Computed values

We ran r²SCAN on HSE06 geometries on N on O's site next to N on O's site in monoclinic ZrO2 (space group P21/c) (charge +1, spin 1/2, on the O site with 3 Zr at a mean 2.09 Å and the O site with 3 Zr at a mean 2.09 Å, about C1 symmetry, nucleus: Zr with 6 O at 2.09 to 2.27 Å and 1 N at 2.22 Å, 3.03 Å from the atom with the most spin) (remark: the isotropic part lacks core polarization; in a test radical the isotropic part was over 25% off the all-electron value) and found that its ⁹¹Zr dipolar hyperfine term T (A∥ = a_iso + 2T) is -5.94 MHz.